Simulation summary

- HgUBr6 in P-1, triclinic: r2SCAN+U hole mass (at 9° from [101]) 13 m_e, hole mass (at 10° from [110]) 20 m_e, hole mass (at 7° from [1−1−1]) 49 m_e
- KLiTlBi in R3m, rhombohedral: r2SCAN+rVV10 hole mass (in the ab plane) 0.57 m_e, hole mass (along c) 0.25 m_e
- Nb3Mo(PO4)6 in R3, rhombohedral: r2SCAN+U hole mass (along c) 48 m_e
- TlBr4 in C2/m: r2SCAN+rVV10 hole mass (at 5° from [101]) 1.3 m_e, hole mass (at 12° from [10−1]) 6.7 m_e, hole mass (along b) 20 m_e
- Na3Li2Br3Cl2 in I4/mmm, tetragonal: r2SCAN+rVV10 hole mass (in the ab plane) 1.9 m_e
- C6H6CdINO3 in P-1, triclinic: r2SCAN+rVV10 hole mass (at 17° from the normal to the ab plane) 5.2 m_e, hole mass (at 19° from [110]) 10 m_e, hole mass (at 17° from [1−10]) 42 m_e
- MgAl2S4 in Pnma, orthorhombic: DFT (r2SCAN) hole mass (along b) 1.3 m_e, hole mass (along a) 1.5 m_e, hole mass (along c) 3.2 m_e
- Li2CdZrF8 in I-4: DFT (r2SCAN) hole mass (in the ab plane) 25 m_e, hole mass (along c) 11 m_e
- MgCl2·4H2O in Pbcn, orthorhombic: r2SCAN+rVV10 hole mass (along a) 2.4 m_e, hole mass (along c) 14 m_e, hole mass (along b) 40 m_e
- Cs2NaAg3F12 in R-3: DFT (r2SCAN) hole mass (in the ab plane) 4.2 m_e, hole mass (along c) 45 m_e
- C2H6CdCl2N10 in P21/c, monoclinic: r2SCAN+rVV10 hole mass (at 18° from c) 11 m_e, hole mass (along b) 20 m_e, hole mass (at 18° from the normal to the bc plane) 23 m_e
- MgV4O10 in P-1, triclinic: r2SCAN+U hole mass (at 2° from c) 4.8 m_e
- Ca2AlTiSi2O9F in P1, triclinic: DFT (r2SCAN) hole mass (at 18° from [1−10]) 3.9 m_e, hole mass (at 24° from [111]) 4.6 m_e, hole mass (at 11° from [01−1]) 9.5 m_e
- Rb4VSe4 in P42/nmc, tetragonal: r2SCAN+rVV10 hole mass (in the ab plane) 9.2 m_e, hole mass (along c) 13 m_e
- SrCuScS3 in C2/m, monoclinic: DFT (r2SCAN) hole mass (along b) 0.39 m_e, hole mass (at 3° from c) 1.2 m_e, hole mass (at 3° from the normal to the bc plane) 9.0 m_e
- α-Hg2Te2O7: DFT (r2SCAN) hole mass (at 2° from [101]) 5.5 m_e, hole mass (along [10−1]) 10 m_e, hole mass (along b) 10 m_e